First-principles data

r²SCAN gives Mn2FeCo (F-43m) a density ρ of 7.39 g/cc, an energy relative to competing phases of 207 meV per atom, a cohesive energy E_c of 3.93 eV atom⁻¹ and an electronic density of states at the Fermi level N(E_F) of 0.87 per eV per atom.
r2SCAN+rVV10 predicts that In2SnO2 (Pbcm) has a density ρ of 5.83 g/cc, an energy relative to competing phases of 43 meV per atom and a cohesive energy E_c of 4.12 eV atom⁻¹.
r²SCAN gives cubic PrH3 (P2_13) a density ρ of 5.68 g/cc. Measurements on PrH3 (fcc, Fm-3m) find a density of 5.56 g/cm³.
r²SCAN predicts that monoclinic BaGeO2(SO4) (P2_1/c) has a density ρ of 4.26 g/cc, an energy relative to competing phases of 77 meV per atom and a cohesive energy E_c of 5.04 eV atom⁻¹.
r²SCAN gives hexagonal Mg3ScN3 (P6_3/mcm) a density ρ of 2.89 g/cc, an energy relative to competing phases of 296 meV per atom and a cohesive energy E_c of 4.35 eV atom⁻¹.
r2SCAN+rVV10 gives monoclinic Bi2IrVTe6 (C2/m) a density ρ of 8.30 g/cc, an energy relative to competing phases of 119 meV per atom, a cohesive energy E_c of 3.51 eV atom⁻¹ and an electronic density of states at the Fermi level N(E_F) of 0.22 per eV per atom.
r²SCAN predicts that YMg3N3 (Pnma) has a density ρ of 3.62 g/cc, an energy relative to competing phases of 178 meV per atom and a cohesive energy E_c of 4.41 eV atom⁻¹.
r2SCAN+U predicts that orthorhombic NaMnCrO4 (Imma) has a density ρ of 4.22 g/cc and an energy relative to competing phases of 48 meV per atom.
r²SCAN gives CrNi2Ga2 (Pm) a density ρ of 7.54 g/cc, an energy relative to competing phases of 26 meV per atom, a cohesive energy E_c of 3.99 eV atom⁻¹ and an electronic density of states at the Fermi level N(E_F) of 0.35 per eV per atom.
r2SCAN+rVV10 gives monoclinic ZrVSbO7 (P2/c) a density ρ of 4.58 g/cc, an energy relative to competing phases of 2 meV per atom and a cohesive energy E_c of 5.91 eV atom⁻¹.
r²SCAN predicts that orthorhombic LaMg3N3 (Pnma) has a density ρ of 4.36 g/cc, an energy relative to competing phases of 125 meV per atom and a cohesive energy E_c of 4.32 eV atom⁻¹.
r²SCAN gives SrC2-I a density ρ of 3.24 g/cc and a cohesive energy E_c of 5.81 eV atom⁻¹. As measured, SrC2 (I4/mmm) has a density of 3.26 g/cm³ (X-ray density).
r²SCAN gives orthorhombic LuNiO3 (Cmc2_1) a density ρ of 8.15 g/cc, an energy relative to competing phases of 99 meV per atom and a cohesive energy E_c of 5.90 eV atom⁻¹.
r2SCAN+rVV10 predicts that KBiSe2 (R-3m) has a density ρ of 5.63 g/cc and a cohesive energy E_c of 3.15 eV atom⁻¹.
r²SCAN gives monoclinic ZnIn2SiN4 (P2_1/c) a density ρ of 6.06 g/cc, an energy relative to competing phases of 77 meV per atom and a cohesive energy E_c of 4.22 eV atom⁻¹.
r²SCAN predicts that tetragonal ThCrSiN (P4/nmm) has a density ρ of 7.30 g/cc, a cohesive energy E_c of 5.67 eV atom⁻¹ and an electronic density of states at the Fermi level N(E_F) of 0.17 per eV per atom.
r2SCAN+rVV10 gives PdOsS3 (P21/c) a density ρ of 8.06 g/cc, an energy relative to competing phases of 205 meV per atom, a cohesive energy E_c of 4.75 eV atom⁻¹ and an electronic density of states at the Fermi level N(E_F) of 0.10 per eV per atom.
r2SCAN+rVV10 predicts that monoclinic Bi2SbSe5 (C2/m) has a density ρ of 6.86 g/cc, an energy relative to competing phases of 36 meV per atom and a cohesive energy E_c of 3.00 eV atom⁻¹.
r2SCAN+U gives monoclinic BaNiInO4 (Cc) a density ρ of 6.72 g/cc and an energy relative to competing phases of 76 meV per atom.
r2SCAN+U predicts that orthorhombic BaCuFeF6 (P2_12_12_1) has a density ρ of 4.70 g/cc and an energy relative to competing phases of 63 meV per atom.
r2SCAN+rVV10 predicts that trigonal Cd2SnAs2 (P-3m1) has a density ρ of 6.80 g/cc, an energy relative to competing phases of 61 meV per atom, a cohesive energy E_c of 2.54 eV atom⁻¹ and an electronic density of states at the Fermi level N(E_F) of 0.04 per eV per atom.
r²SCAN predicts that tetragonal ordered Mg0.25Cd0.75S (I-42m) has a density ρ of 4.12 g/cc, an energy relative to competing phases of 10 meV per atom and a cohesive energy E_c of 3.11 eV atom⁻¹.
r2SCAN+rVV10 gives monoclinic CoGa2VTe6 (Pc) a density ρ of 6.28 g/cc, an energy relative to competing phases of 75 meV per atom, a cohesive energy E_c of 3.41 eV atom⁻¹ and an electronic density of states at the Fermi level N(E_F) of 0.23 per eV per atom.
r²SCAN predicts that orthorhombic ZrSi3 (Cmcm) has a density ρ of 4.05 g/cc, an energy relative to competing phases of 183 meV per atom, a cohesive energy E_c of 5.23 eV atom⁻¹ and an electronic density of states at the Fermi level N(E_F) of 0.26 per eV per atom.
r2SCAN+rVV10 predicts that triclinic La2BiS5 (P-1) has a density ρ of 5.40 g/cc, an energy relative to competing phases of 36 meV per atom and a cohesive energy E_c of 5.02 eV atom⁻¹.
r2SCAN+U predicts that monoclinic Mn2MoF7 (C2) has a density ρ of 4.17 g/cc and an energy relative to competing phases of 31 meV per atom.
r2SCAN+U gives triclinic Y5V2O12 (P-1) a density ρ of 5.07 g/cc and an energy relative to competing phases of 10 meV per atom.
r²SCAN gives triclinic Cu2ZrO3 (P-1) a density ρ of 6.45 g/cc, an energy relative to competing phases of 99 meV per atom, a cohesive energy E_c of 5.70 eV atom⁻¹ and an electronic density of states at the Fermi level N(E_F) of 0.15 per eV per atom.
r2SCAN+rVV10 gives Ba2CaPb2Sn4 (C2/m) a density ρ of 6.48 g/cc, an energy relative to competing phases of 54 meV per atom, a cohesive energy E_c of 3.57 eV atom⁻¹ and an electronic density of states at the Fermi level N(E_F) of 0.09 per eV per atom.
r2SCAN+rVV10 gives triclinic LaGa2P3 (P-1) (nonmagnetic calculation) a density ρ of 4.78 g/cc, a cohesive energy E_c of 4.28 eV atom⁻¹ and an electronic density of states at the Fermi level N(E_F) of 0.158 per eV per atom.
r2SCAN+rVV10 gives La2HfO4 (C2/m) a density ρ of 7.07 g/cc, an energy relative to competing phases of 70 meV per atom, a cohesive energy E_c of 7.26 eV atom⁻¹ and an electronic density of states at the Fermi level N(E_F) of 0.00 per eV per atom.
r²SCAN predicts that tetragonal BaScF (P4mm) has a density ρ of 3.68 g/cc, an energy relative to competing phases of 77 meV per atom, a cohesive energy E_c of 4.33 eV atom⁻¹ and an electronic density of states at the Fermi level N(E_F) of 0.44 per eV per atom.